At the rVV10 level, wurtzite AlN (space group P6_3mc, #186) shows an isotropic shear modulus of 125 GPa, an isotropic Young's modulus of 306 GPa, an isotropic Poisson's ratio of 0.231, an elastic constant C11 of 375 GPa, an elastic constant C12 of 121 GPa and an elastic constant C13 of 88.6 GPa. When it is measured, the shear modulus is 131 GPa, the Young's modulus is 310 GPa (ceramic, 99.8% purity), the Poisson's ratio is 0.25 (ceramic, 298 K), the C11 is 410 GPa, the C12 is 149 GPa (wurtzite, 298 K) and the C13 is 99 GPa (wurtzite, 298 K).

At the G0W0 and the Bethe-Salpeter equation, for the lowest exciton, which may be dark or indirect level, Pb2Nb2O3(SeO3)4 (space group C2/c, #15) (based on the r2SCAN crystal structure) shows a computed optical gap of 3.93 eV. As measured, Pb2Nb2O3(SeO3)4 (monoclinic) has a band gap of 3.15 eV.

At the r²SCANh level, chalcopyrite CuAlS2 shows an isotropic shear modulus of 38.1 GPa, an isotropic Young's modulus of 99.8 GPa, an isotropic Poisson's ratio of 0.309, an elastic constant C11 of 117 GPa, an elastic constant C12 of 68.8 GPa and an elastic constant C13 of 73.0 GPa.

According to r²SCAN0, rock-salt CaSe (space group Fm-3m, #225) has a formation energy of -2.42 eV/atom. As measured, it has a formation enthalpy of -368.2 kJ/mol (B1, 298.15 K).